Computed values

Ga2Ca in P63/mmc, neutral interstitial C atom (C_i), simulation box of 24 atoms; PBE+D3(BJ); density of electronic states g(E) within roughly 0.4 eV on either side of the Fermi level 0.308 states/eV per atom